DFT results

- Ba2SrLa3Ca6 in I4mm: r²SCAN density of states within about 0.4 eV of the Fermi energy 1.418 states/eV per atom, highest Γ-point phonon frequency of the simulation cell 150.7 cm-1, alloy formation enthalpy from the P4/mmm parent compounds BaSr$_{2}$Ca$_{3}$ and BaLa$_{2}$Ca$_{3}$ 14.43 meV atom⁻¹